Computed values

According to ωB97M-V//ωB97X-D3(BJ), gaseous Co(acac)(C4H6) (name: (acetylacetonato)(butadiene)cobalt) (remark: not checked against measurements; spin-contaminated; a ground state's spin is unsure) has an adiabatic ionization energy of 6.50 eV and an adiabatic electron affinity (AEA) of 0.49 eV.
At the ωB97M-V//ωB97X-D3(BJ) level, gaseous PtCpMe2 (name: (cyclopentadienyl)dimethylplatinum) (remark: not checked against measurements) shows an adiabatic ionization energy of 6.99 eV.
According to r2SCAN-D4//ωB97X-D3(BJ), gaseous CoCp(CO)(CNMe) (name: carbonyl(cyclopentadienyl)(methyl isocyanide)cobalt) (remark: not checked against measurements; the double hybrid and the other functionals disagree) has an adiabatic ionization energy of 6.37 eV and an adiabatic electron affinity (AEA) of 0.26 eV.
At the ωB97M-V//ωB97X-D3(BJ) level, gaseous Cr(CO)4(OH2) (name: aquatetracarbonylchromium) (remark: not checked against measurements; far from the other functionals; the double hybrid and the other functionals disagree; a ground state's spin is unsure) shows an adiabatic ionization energy of 6.49 eV.
According to CCSD(T)//ωB97X-D3(BJ), gaseous AlMe2(NHtBu) (name: (tert-butylamido)dimethylaluminium) (remark: not checked against measurements) has an adiabatic ionization energy of 8.06 eV.
At the ωB97M-V//ωB97X-D3(BJ) level, gaseous Hf(iPr)(NMe2)2 (name: bis(dimethylamido)(isopropyl)hafnium) (remark: not checked against measurements) shows an IP_ad (cation rearranges during geometry optimization) of 5.22 eV.
At the B2GP-PLYP-D3(BJ)//ωB97X-D3(BJ) level, gaseous SbCl2(NEt2) (name: dichloro(diethylamido)antimony) (remark: not checked against measurements; the ion is at best metastable) shows an adiabatic ionization energy of 7.96 eV.
At the ωB97M-V//ωB97X-D3(BJ) level, gaseous WCl4(NHtBu) (name: (tert-butylamido)tetrachlorotungsten) (remark: not checked against measurements) shows an adiabatic ionization energy of 8.07 eV.
According to ωB97M-V//ωB97X-D3(BJ), gaseous Ti(NCO)(NMe2)2 (name: bis(dimethylamido)(isocyanato)titanium) (remark: not checked against measurements) has an adiabatic ionization energy of 6.56 eV.
At the ωB97M-V//ωB97X-D3(BJ) level, gaseous Pt(Me-amd) (name: (N,N'-dimethylacetamidinato)platinum) (remark: not checked against measurements) shows an adiabatic ionization energy of 6.24 eV.
At the ωB97M-V//ωB97X-D3(BJ) level, gaseous PMe(tBu) (name: (tert-butyl)(methyl)phosphorus) (remark: not checked against measurements) shows an adiabatic ionization energy of 7.17 eV.
At the ωB97M-V//ωB97X-D3(BJ) level, gaseous NbCl4(NEtMe) (name: tetrachloro(ethylmethylamido)niobium) (remark: not checked against measurements; the ion is at best metastable) shows an adiabatic ionization energy of 8.42 eV.